PET-OMAD-S (machine-learned potential) run on MgZnO2 (P4/mmm, no. 123), +1% axial strain in the [100] direction finished: E_strained − E_unstrained = 0.805 meV/atom, tension-positive uniaxial stress = 2.637 GPa